Au5Sb (R32) by DFT (PBEsol) => a-axis lattice constant 5.194 Å, lattice constant c 13.97 Å
FePt2Co (P4/mmm), substitutional copper impurity at the iron site (Cu_{Fe}), on 1 of 8 sublattice sites by DFT (PBEsol) => a-axis lattice constant 3.784 Å, lattice constant c 3.682 Å, average of the 12 shortest interatomic distances from the doping site 2.665 Å, ΔV/V (per-atom volumes) -0.119 %